First-principles data

At the r2SCAN with HSE06's opening level, amorphous SiO2/largely crystalline HfO2 with a layer of Be-P oxide containing 50% Be and 50% P (remark: a learned potential made the glass) shows a computed band gap Eg of the slab of 4.836 eV.

At the r2SCAN with HSE06's opening level, the amorphous-SiO2/mostly crystalline HfO2 interface with an oxide layer of Tl at a dose of 10.9×10¹⁴ cations per cm² (remark: a learned potential made the glass; this method failed its lab check) shows a computed band gap Eg of the slab of 3.145 eV.